First-principles data

PET-OMat-S+D3(BJ) (machine-learned potential) gives ordered Hf₀.₅Zr₀.₅S₁.₅Se₀.₅ (No. 6) (+1% uniaxial strain along [001]) a volume per atom of 22.6 Å³/atom.
PET-OMat-S (machine-learned potential) gives magnesium lead tin selenide (MgPb₂SnSe₄) (No. 12) (at 2 GPa) a min. optical phonon freq. at Γ (imag. as negative) of 47.06 cm-1.